Simulation summary

Compound & Space group & System & Method & Remark & Result \\
\hline
β-Si3N4 & P63/m & interstitial H, charge -1, Cs symmetry, local vibrational mode: the 3rd highest of 3, a bend or wag of H across its bonds to Si and Si & RPBE at r²SCAN's lattice & - & harmonic vibrational frequency 1416 1/cm \\
perovskite SrTiO$_3$ with 1 Zn substituting for Ti and 1 O vacancy per 4 formula units & - & minimum-energy configuration among those sampled, fully optimized, Cm symmetry, a ≤ b ≤ c in pseudocubic notation & PBEsol on r²SCAN+rVV10 geometries & not checked against measurements; its symmetry isn't settled & mean Born effective charge Z*$_{aa}$ of Zn 2.99 e; mean Born effective charge Z*$_{bb}$ of Zn 2.78 e; mean zinc Born dynamical charge along c 1.84 e; mean Born effective charge Z*$_{aa}$ of O -2.88 e; mean Born effective charge Z*$_{bb}$ of O -2.82 e; mean oxygen Born dynamical charge along c -2.66 e \\
non-crystalline In–Ga–Zn oxide with [In]:[Ga]:[Zn] = 4:2:3 & - & In atom (bonded to 5 O; 3.33 Å from the defect) at an O vacancy holding one H (charge +1; as H on metal; the missing O was bonded to 3 In; nearest metals In at 2.0 Å, In at 2.5 Å, Zn at 2.8 Å, In at 2.9 Å and In at 3.3 Å) & HSE06 on r²SCAN geometries & such values missed their lab check, which had only other elements; a learned potential made the glass & ¹¹⁵In nuclear quadrupole coupling constant (C_Q) 205 MHz \\
interstitial hydrogen near the interface between GeO$_2$ and Ge(001) & - & 6.3 Å on the Ge side of interface 1, coordinated by 2 Ge at charge +1 and by 1 Ge at charge -1 & DFT (r2SCAN) & one site in one model; its depth differs with its charge; the same calculation in HSE06 missed its lab check & spacing of the (q/q−1) and (q+1/q) charge transition levels, U_eff = ε(q/q−1) − ε(q+1/q), at q = 0 -0.25 eV \\
layered Ruddlesden-Popper perovskite Sr$_5$Ti$_4$O$_{13}$ & - & (001) film at -1% biaxial strain, space group Ccce, the ideal Ruddlesden-Popper cell's axes a ≤ b & DFT (PBEsol) & the same calculation in PBEsol on the r2SCAN+rVV10 structure missed its lab check & electronic contribution to the permittivity along a 5.89; clamped-ion permittivity along the b axis 5.89; cc component of the high-frequency dielectric tensor ε$_∞$ 5.64 \\
α-quartz silicon(IV) oxide & P3$_2$21, #154 & ($\mathrm{H_{i}}$–$\mathrm{F_{O}}$) defect complex, charge +1, spin 1/2, about C1 symmetry, nucleus: O with 2 Si at 1.61 to 1.62 Å, 2.27 Å from the atom with the most spin & PBEsol on HSE06 geometries & this charge is never the stable one & isotropic ¹⁷O hyperfine constant A$_{iso}$ -13.9 MHz; axial component of the ¹⁷O hyperfine tensor, (A∥ − A$_{iso}$)/2 -6.17 MHz; nuclear quadrupole coupling constant of ¹⁷O -5.04 MHz; net unpaired spin inside the atomic Voronoi polyhedron 0.035 electrons \\
GaN(10$\bar{1}$0) surface with one OH on every surface Ga atom and one H on every surface N atom & - & etch step *NH + HBr(g) → Br (held as an anion, near the surface but with no covalent bond to it) + *NH-H (HBr splitting its H-Br bond), 0.99 nm² surface cell & r²SCAN+rVV10 & other bonds change too & zero-point energy correction to the reaction energy relative to the separated reactants 0.17 eV \\
H-terminated Si(001)-(2×1) under −1.5% in-plane strain & - & reaction Si3H8(g) + H* → SiH3* + Si2H6(g) (exchange with a surface group; the molecule's Si atom gives one of its own H atoms to the leaving group, and takes the surface's) at a surface Si atom, 2.29 nm² surface cell & transition-state theory on HSE06-D3(BJ)//r²SCAN+rVV10 & not checked against measurements; a higher saddle may lie on the way & log10[k(800 °C)/s⁻¹], starting from the adsorbed state 3.8; log10[k(1000 °C)/s⁻¹], starting from the adsorbed state 5.3 \\
Σ13 (431)[$\bar{1}$11] symmetric tilt grain boundary in CsCl-type IrAl & - & - & RPBE & not checked against measurements & work of separation, W$_{sep}$ 2.57 J m-2 \\
the gas-phase dissociative electron attachment e⁻ + CFCl → CCl + F⁻ & - & - & r²SCAN-D4//ωB97X-D3(BJ) & not checked against measurements & reaction threshold energy from thermochemistry at 0 K 1.65 eV \\
CHCHCHC* → CCHCHC* + H* on the Si/Ti-terminated C54-TiSi$_2$(131) surface (lattice parameters a < b < c) & - & - & RPBE//rev-vdW-DF2 & not checked against measurements & reaction energy with each species adsorbed separately 0.60 eV \\
distorted cubic TaN(100) without adsorbates & - & S atom (bonded to H and C, and to Ta of the surface) of intact adsorbed EtSH, 0.65 nm⁻² coverage & r²SCAN+rVV10 & the thin slab distorts; the surface is metastable, as it has a lower form & r(S-H) 1.36 Å; r(S-C) 1.83 Å; d(S–Ta_surf) 2.62 Å; vertical distance above the highest heavy atom of the adsorbate-free surface 2.0 Å \\
Mg-doped polar orthorhombic HfO$_2$ (Pca2₁) with Mg on 3.12% of cation sites and charge-compensating vacancies on 1.56% of O sites & - & epitaxially strained to the (111) plane of the polar phase at +3% biaxial strain, in its own lowest-energy orientation, single Hf$_{31}$MgO$_{63}$ SQS & DFT (r2SCAN) & not checked against measurements & ΔE vs. polar Pca21 film 0.0 meV per formula unit \\
clean TiN(100) & - & O atom (in CO; bonded to C) of the adsorbed product of the step Ru(dmbd)(CO)3 → Ru(dmbd)(CO)2* + CO* (dmbd = 2,3-dimethylbutadiene), 0.86 nm⁻² coverage & r²SCAN ΔSCF on r²SCAN+rVV10 geometries & not checked against measurements; the product may have lower forms & O 1s XPS chemical shift with respect to O bound to C in gas-phase Ru(DMBD)(CO)$_3$, aligned to the vacuum level by adding the adsorbate-free surface's work function -3.45 eV; initial-state part of the O 1s shift (relative to O bonded to C in gaseous Ru(dmbd)(CO)3, after adding the adsorbate-free surface's work function) -0.48 eV; final-state (screening) part of the O 1s shift (relative to O bonded to C in gaseous Ru(dmbd)(CO)3, after adding the adsorbate-free surface's work function) -2.97 eV \\
zinc metal & P6$_3$/mmc, #194 & cleavage along the (0001) plane, split where the atomic layer spacing is 2.46 Å & r²SCAN+rVV10 on r²SCAN geometries & not checked against measurements & relaxed cleavage energy (sum over both faces, 1×1 cell) 1.12 J m-2; rigid decohesion energy (sum over both surfaces, no relaxation) 1.167 J m-2; peak cohesive stress in unrelaxed cleavage, approximated by the stress at r2SCAN's peak-stress opening 5.46 GPa \\
gas-phase reaction Ti(NMe2)3(Me-amd) → Ti(NMe2)3 + Me-amd & - & Me-amd: N,N'-dimethylacetamidinato & PBE0-D3(BJ) & not checked against measurements & bond dissociation enthalpy (BDE) at 298 K 360.7 kJ mol⁻¹; reaction entropy ΔS$_r$ (298 K, 1 bar) 197 J/(mol K) \\
Mg substituting for Ru at the Σ5 (310)[001] symmetric tilt grain boundary in CsCl-type RuAl & - & one solute atom per 0.84 nm² & DFT (PBEsol) & not checked against measurements & change in ideal work of separation per segregant atom, Rice-Wang thermodynamic model, segregant at its most favourable site on either fracture surface (negative if embrittling) -1.36 eV \\
Ta2C & P-3m1 & dissolved Ni, rich limits set by the pure elements or spontaneous vacancies, ignoring other compounds & RPBE on r²SCAN geometries & the same calculation in r2SCAN missed its lab check & equilibrium E$_a$ for Ta-vacancy-assisted diffusion from the ground-state site, Ta-rich 7.51 eV; C-rich equilibrium activation enthalpy of diffusion via V_Ta, with its most stable site as the zero of energy 6.52 eV \\
amorphous gallium zinc oxide (1:5 Ga:Zn) with one O replaced by N & - & on a fourfold-coordinated O site with Zn neighbors at 1.89, 1.94, 1.96 and 2.19 Å in the defect-free host & hybrid DFT (HSE06) & a learned potential made the glass; not checked against measurements, and a related check on crystals missed; a single hole may be bound too weakly; one site in one model & effective correlation energy U_eff -0.01 eV \\
InGaZnO$_4$ in a low-density amorphous state at 5.24 g/cm³ & - & Zn atom (neighbours O at 1.93, 1.96 and 2.00 Å; H at 1.62 Å; nearest metal Ga at 2.95 Å; 1.62 Å from the defect) at an O vacancy holding one H (charge +1; as H on metal; the missing O was bonded to 1 Ga and 2 Zn; nearest metals Ga at 1.6 Å, Zn at 2.0 Å, Zn at 2.1 Å, Zn at 3.4 Å and Ga at 3.6 Å) & LAK ΔSCF on r²SCAN geometries & not checked against measurements; a learned potential made the glass; without the cell's charged background, about 0.2 eV higher per unit of positive charge & Zn 2p binding energy relative to the average for zinc in the defect-free film 0.16 eV \\
SnS-type GeSe monolayer & - & at -2% strain along the zigzag axis with the other axis held, uniform polarization reversal at fixed lattice, s is the path length over all atoms & r²SCAN+rVV10 & not checked against measurements & armchair component of the metal polar displacement at path length s = 0.17 Å 0.50 Å; armchair component of the metal polar displacement at path length s = 0.37 Å 0.36 Å; armchair component of the metal polar displacement at path length s = 0.58 Å 0.20 Å; armchair component of the metal polar displacement at path length s = 0.88 Å 0.02 Å; armchair component of the metal polar displacement at path length s = 1.13 Å 0.00 Å \\
rutile tin(IV) oxide & - & ($\mathrm{v_{O}}$–$\mathrm{Al_{Sn}}$) defect complex, charge state +2, total spin 1/2, point group approx. Cs & DD-PBE0 on HSE06 geometries & - & net spin magnetization summed over all Al sites -0.01 electrons; net spin magnetization summed over all O sites 1.02 electrons; net spin magnetization summed over all Sn sites -0.01 electrons \\
an extra Ir atom in amorphous Ni50Ta50 & - & relaxed from the largest voids, mean over sites & PBEsol on r²SCAN geometries & the same calculation in r2SCAN missed its lab check; a learned potential made the glass; single hops understate the barrier to diffusion & minimum migration energy for one hop 1.71 eV \\
reactant complex of the gas-phase reaction HfCpCl3 + SiH3OH → Hf(OSiH3)CpCl2 + HCl & - & singlet; second reactant: a molecular model of a lone silanol, in its smallest model; surface modeled: silica & PW6B95-D3(BJ)//ωB97X-D3(BJ) & not checked against measurements & H(298 K) − ΣH(free reactants, 298 K) -46.4 kJ mol⁻¹ \\
Zn adatom on free-standing graphene with a divacancy having 4 edge C atoms substituted by O & - & - & HSE06+rVV10 on r²SCAN+rVV10 geometries & not checked against measurements & energy barrier for passing through the monolayer from the landing site 2.63 eV \\
otherwise bare Si$_{0.75}$Ge$_{0.25}$(001)-2×1 & - & reaction Cl* + H* → HCl(g) (recombinative desorption) at the two atoms of one dimer (Si-Cl and Si-H), 2.41 nm² surface cell & HSE06-D3(BJ)//r²SCAN+rVV10 & not checked against measurements; one random arrangement of the alloy; the surface rearranged as it relaxed & ΔE$_{rxn}$ (separated products) 2.80 eV; reaction energy with products still adsorbed 2.38 eV; desorption energy of the gaseous product 0.42 eV \\
polar Pca2₁ ZrO$_2$ with cation-site Ta and anion-site N fractions of 3.12% and 1.56% respectively & - & σ = 0, Zr$_{31}$TaO$_{63}$N SQS (one configuration), homogeneous P reversal through Pbcm, O anions traversing the metal planes & r²SCAN+rVV10 & not checked against measurements & polarization switching barrier 128.6 meV per formula unit; end-point energy difference of the switching path (final minus initial) at fixed dopant arrangement 3.7 meV per formula unit; half of the polarisation reversal 2P_s along the c-axis 66.4 μC cm⁻² \\
elemental rhodium & Fm$\bar{3}$m, #225 & La substituting for Rh at an intrinsic stacking fault (ISF) on (111) & DFT (r2SCAN) & not checked against measurements & segregation energy at the site closest to the fault plane (negative = bound) -0.265 eV \\
gaseous WO2Me2 & - & name: dimethyldioxotungsten & ωB97M-V without VV10//ωB97X-D3(BJ) & - & electric dipole moment 3.82 D \\
copper–technetium neutral-atom pair in isolation & - & classical trajectories on the repulsive branch of the lowest potential curve found, Tc impinging on stationary Cu, laboratory impact energy & scalar-relativistic r²SCAN & not checked against measurements & nuclear stopping cross-section S$_n$(E) at E = 254 eV 472 eV Å²; nuclear stopping cross-section S$_n$(E) at E = 762 eV 896 eV Å²; nuclear stopping cross-section S$_n$(E) at E = 2541 eV 1680 eV Å²; nuclear stopping cross-section S$_n$(E) at E = 7622 eV 2750 eV Å² \\
gaseous Fe(CO)3⁺ & - & cation of: tricarbonyliron & ωB97M-V//ωB97X-D3(BJ) & - & spin multiplicity of the lowest electronic state 4 \\
solid CCl3F3Si (SMILES FC(F)(F)[Si](Cl)(Cl)Cl) & - & crystal of discrete molecules packed in C2/m, 2 f.u. in the primitive cell & rev-vdW-DF2 & this method missed its lab check on differences between like compounds & ΔZPE of sublimation -1.6 kJ mol⁻¹ \\